DFT results

antiferrodistortive strontium titanate, missing strontium atom (v_Sr), charge -1, spin 1/2, about C1 symmetry, nucleus: Sr with 12 O at 2.62 to 2.87 Å, 2.72 Å from the atom with the most spin by r2SCAN on HSE06 geometries (remark: this charge is never the stable one; some of the distortion may be the host's own; the isotropic part lacks core polarization) -> isotropic ⁸⁷Sr hyperfine coupling constant 3.03 MHz, axial part (A∥ − A_iso)/2 of the ⁸⁷Sr hyperfine interaction -0.03 MHz